Computed values

Compound & Space group & Case & Theory & Remark & Result \\
\hline
tetragonal Nb$_5$Te$_4$ & I4/m, no. 87 & substitutional Mo impurity at the Nb site (MoNb) (12-fold site), 1 out of 15 & r²SCAN & doubtful: the cells may differ in a second way, such as a distortion that only some of them made, so their differences needn't come from the stated change & lattice constant a 10.18 Å; lattice constant c 4.157 Å; mean distance from the doped site to its 12 nearest neighbours 2.868 Å; change in volume per atom 7.697 % \\
UCu2P2 & P-3m1 & - & r²SCAN & - & net moment 0.40 μB per atom \\